Computed values

[rSCAN] YSc2AlN4 (space group P2/m), neutral Sc vacancy (site 2 of 2), 32-atom cell (remark: doubtful: the moment doesn't fit the electron count, so bands are partly filled on this k-mesh): net spin moment of the cell = 1.423 μB, largest spin moment on one atom = 0.196 μB
[rev-vdW-DF2] MoWTe4 (space group #51), neutral interstitial tellurium, 24-site supercell: largest shift of a host atom = 0.414 Å